CaAl2Si2 [#194], Al_i^0 center, 30-atom cell
functional: DFT-LDA
mean density of states in a window of roughly ±0.4 eV centred on E_F: 0.238 states/eV per atom

Ca4Au2Ge [#166], Na_Ca center (5-fold site), 25% Na
functional: DFT (PBEsol)
remark: doubtful: the average over energy may be far from the value at the Fermi level itself, and can even change the other way
mean density of states in a window of roughly ±0.4 eV centred on E_F: 0.369 states/eV per atom

PtTiNb2S8 [#156], v_Nb^0 center (site 1 of 2), 36-atom cell
functional: r²SCAN+D3(BJ)-ATM+SOC
mean density of states in a window of roughly ±0.4 eV centred on E_F: 0.387 states/eV per atom

Ti5Cu [#65], Ni_Cu center, 1 in 6
functional: DFT (PBEsol)
mean density of states in a window of roughly ±0.4 eV centred on E_F: 1.468 states/eV per atom